TlV2Se2 (I4/mmm); DFT (PBEsol); V/N 20 Å^3/atom
NaSr2ScSe4 (Cmmm); derived from G0W0 with the Bethe-Salpeter equation (from r2SCAN); theoretical optical bandgap mismatch relative to a target of 3.1 eV 0.10 eV
Ca2Mg(BO3)2 (C2/m); r2SCAN+rVV10; crystal density 3.28 g/cm3; energy relative to competing phases 3 meV atom⁻¹; E_coh 6.37 eV per atom
low kalsilite (KAlSiO4); hybrid DFT (HSE06); net spin moment 0.0 Bohr magnetons per atom